First-principles data

[GGA-PBEsol] CsRbK2Pt2Te4 (space group C2): isotropic aggregate VS = 1.228 km s⁻¹, θD^el = 126.9 K
[r²SCAN] Mg4La3 (space group I4/mmm), neutral native La interstitial (La_i), La-rich limit, 35-atom supercell: defect formation enthalpy ΔHf = 1.2 eV
[DFT-LDA] Li2SiGe3As6 (space group P1): computed Eg = 0.0 eV
[r²SCAN] AgGa3As2Se2 (space group P-4m2): length of lattice vector a = 3.995 Å, c lattice constant = 11.95 Å
[DFT-LDA] In4Se3S2 (space group C2/m): density of states N(E) averaged over approximately EF ± 0.4 eV = 0.249 states/eV per atom
[r²SCAN] CaIrO3-type MgSiO3, Ge atom occupying a Mg lattice site (Ge_Mg), 1 out of 6: energy of substitution = 5.6 eV
[PBEsol+DMFT] Hf2NbVN4 (space group Cm), (010) surface, 4.7 Å film: computed Eg = 0.0 eV
[BLYP] BaTa2O6 (space group P-31m), (11-20) slab, t_film = 5.3 Å (remark: doubtful: it includes the strain energy of another functional's geometry): surface energy per unit area = 0.5 J/m^2
[SOGGA] Ti2Rh3Cu (space group P-3m1), (10-10) surface, 7.4 Å film (remark: doubtful: it includes the strain energy of another functional's geometry): surface energy per unit area = 2.7 J/m^2
[SevenNet-l3i5 (machine-learned potential)] SrMn2Si2 (space group Fmmm): volume per atom = 18 Å3/atom
[GGA-PBEsol] Hf4TiC5 (space group I4/m), Ta atom occupying a Ti lattice site (Ta_Ti), 1 out of 4: energy of substitution = -0.2 eV
[BEEF-vdW] In7GaAsSb7 (space group P1), neutral In-site vacancy (V_In) (site 5 of 7), 48-site supercell (remark: doubtful: the moment doesn't fit the electron count, so bands are partly filled on this k-mesh): net spin magnetization integrated over the cell = 0.616 μ_B, maximum local spin moment = 0.050 μ_B